We ran PBEsol+DMFT on Mn4Rh4Bi3Sb (P-43m) and found that its largest long-lived d-shell local moment in the paramagnetic state is 3.911 μ_B and its largest equal-time local magnetic moment of any d shell is 4.008 μ_B.
When Na4Se3S (P3m1) is calculated with DFT (LDA) (remark: without LO-TO splitting), the highest optical phonon frequency at Γ is 339 cm⁻¹.
We ran DFT-PBEsol on CaIr₂PSi (I4mm) (lattice fixed to that of CaCo₂SiP) and found that its ab-plane electron-phonon resistivity at 300 K is 18.80 μΩ cm, its 300 K lattice-scattering resistivity along c is 8.855 μΩ cm, its total EPC strength λ is 0.316 and its mean free path le of conduction electrons at 300 K is 12.29 nm.
We ran TM on ordered MgSn₀.₅Ge₀.₅As₂ (I4̄) (lattice fixed to that of Cd₂SnGeAs₄) and found that its computed lowest direct bandgap is 0.896 eV.